Simulation summary

Within r²SCAN on r²SCAN+rVV10 geometries, an m-ZrO<sub>2</sub> (001) slab in vacuum (P21/c, 6 cation layers) (2×1 cell, bare, doped with 1 Zn for Zr and 1 O vacancy per 54 Å² cell, dopants in the outermost cation layer) (remark: the same calculation in r2SCAN+rVV10 missed its lab check; the doped film is only metastable with the dopants in the middle) is found to have a segregation energy relative to the film midplane, with E<sub>seg</sub> < 0 meaning segregation is favourable of -1.711 eV per Zn.